{"formula": "cyclo[C(CH2CH3)(SiCl2)CHCHCHCH] adsorbed on Si-terminated CoSi2(111)", "xc": "rev-vdW-DF2", "nearest surface Co distance from adsorbate Si [Å]": 2.33, "minimum Si-Si bond length between adsorbate and surface [Å]": 2.69, "nearest surface Si distance from adsorbate C [Å]": 1.99, "nearest surface Co distance from adsorbate C [Å]": 2.25, "length of the longest C-C bond within the adsorbed species [Å]": 1.60, "length of the C–Si bond in the adsorbed state [Å]": 1.90}
{"formula": "adsorbed SiCH3 on Co(0001)", "xc": "rev-vdW-DF2", "nearest surface Co distance from adsorbate Si [Å]": 2.23, "length of the C–H bond in the adsorbed state [Å]": 1.10, "length of the C–Si bond in the adsorbed state [Å]": 1.87}
{"formula": "SiFI2 adsorbed on the Co/Si termination of CoSi(100)", "xc": "rev-vdW-DF2", "remark": "some starts fell apart, so it may be short-lived", "nearest surface Co distance from adsorbate Si [Å]": 2.18, "nearest surface Co distance from adsorbate I [Å]": 2.61, "length of the F–Si bond in the adsorbed state [Å]": 1.62, "length of the longest Si-I bond within the adsorbed species [Å]": 2.81}